Calculated properties

Compound & System & Theory & Result \\
\hline
pristine (111) facet of Ir & ordered monolayer of the carboxylic acid C3H6O2 (R-COOH → RCOO* + ½ H2, R = ethyl), Γ = 5.24 molecules nm⁻², 1/cell & rev-vdW-DF2 & mean number of bonds to the surface 2 per molecule; mean bond length from the molecule's O to the surface's Ir 2.11 Å \\
pristine (111) facet of Ag & ordered monolayer of C6H6O (R-OH → RO* + ½ H2, R = phenyl), Γ = 3.97 molecules nm⁻², 2/cell & rev-vdW-DF2 & mean number of bonds to the surface 3 per molecule; mean bond length from the molecule's O to the surface's Ag 2.33 Å; bond length from the molecule's C to the surface's Ag 2.68 Å \\